Q: What does HSE06 give for BaSr2S3 (space group P-3m1, no. 164)?
A: The theoretical smallest direct gap is 3.644 eV.

Q: What does AK13 give for NbRuAs (space group F-43m, no. 216) (with the lattice vectors of NbRuSb)?
A: The theoretical smallest direct gap is 1.628 eV.